## tetragonal Ga4CoFe2 (I4/mmm, no. 139)
OFR2 results
remark: doubtful: the average over energy may be far from the value at the Fermi level itself, and can even change the other way
D(E) averaged from about 0.4 eV below to about 0.4 eV above E_F: 0.608 states/eV per atom

## VSe2H, sheet, two layers, turned 180°, Se over Se
PBEsol+DMFT results
largest screened d-shell local moment in the paramagnetic phase: 0.000 μB
largest unscreened (instantaneous) d-shell local moment: 1.754 μB

## orthorhombic AuPdV (Pmmm, no. 47), superlattice with a 1 + 1 repeat
HSE06 results
remark: doubtful: it includes the strain energy of another functional's geometry
E_f: -0.15 eV per atom

## triclinic Fe2YLaC4 (P1, no. 1), superlattice with a 2 + 2 repeat
PBEsol results
remark: doubtful
mean bond length at the La site for 14-fold coordination: 2.837 angstrom